Bi2NiRuO8 [Cmmm] by r2SCAN+U -> elastic constant (C44) 86.9 GPa, elastic constant (C55) 73.3 GPa, elastic constant (C66) 34.5 GPa
Ti2Ni3Ir3 [Pmmm] by r2SCAN -> elastic constant (C11) 374 GPa, elastic constant (C12) 207 GPa, elastic constant (C13) 195 GPa, elastic constant (C22) 399 GPa, elastic constant (C23) 178 GPa, elastic constant (C33) 378 GPa
BaTe4O9 [C2/c] by r2SCAN -> elastic constant (C46) 1.8 GPa
C13H16N4O3 [P-1] by r2SCAN+rVV10 -> elastic constant (C24) 2.1 GPa, elastic constant (C25) 3.4 GPa, elastic constant (C26) -1.9 GPa, elastic constant (C34) 9.5 GPa, elastic constant (C35) 5.5 GPa, elastic constant (C36) 4.7 GPa
Tl2Cu(CO3)2 [P21/c] by r2SCAN -> elastic constant (C46) -5.5 GPa
Bi2B8O15 [P-1] by r2SCAN -> elastic constant (C45) 3.1 GPa, elastic constant (C46) -4.2 GPa, elastic constant (C56) -2.6 GPa
Ba2In2Sn3 [C2/m] by r2SCAN -> elastic constant (C11) 55.5 GPa, elastic constant (C12) 31.3 GPa, elastic constant (C13) 15.6 GPa, elastic constant (C22) 61.8 GPa, elastic constant (C23) 24.4 GPa, elastic constant (C33) 73.4 GPa
BiZnO3 [R3] by r2SCAN -> elastic constant (C11) 213 GPa, elastic constant (C12) 129 GPa, elastic constant (C13) 82.9 GPa, elastic constant (C33) 179 GPa, elastic constant (C44) 32.1 GPa, elastic constant (C14) 7.7 GPa
LaPdSi [I41md] by r2SCAN -> elastic constant (C11) 145 GPa, elastic constant (C12) 65.5 GPa, elastic constant (C13) 77.4 GPa, elastic constant (C33) 164 GPa, elastic constant (C44) 28.5 GPa, elastic constant (C66) 31.9 GPa
Sr4Pt [Cmce] by r2SCAN+rVV10 -> elastic constant (C44) 6.2 GPa, elastic constant (C55) 11.0 GPa, elastic constant (C66) 7.5 GPa
C3H10BF4N [P21/m] by r2SCAN+rVV10 -> elastic constant (C44) 6.2 GPa, elastic constant (C55) 9.8 GPa, elastic constant (C66) 9.0 GPa, elastic constant (C15) -1.2 GPa, elastic constant (C25) 0.5 GPa, elastic constant (C35) 3.9 GPa
KSbO2 [C2/c] by r2SCAN -> elastic constant (C11) 57.8 GPa, elastic constant (C12) 19.4 GPa, elastic constant (C13) 36.4 GPa, elastic constant (C22) 23.7 GPa, elastic constant (C23) 23.0 GPa, elastic constant (C33) 110 GPa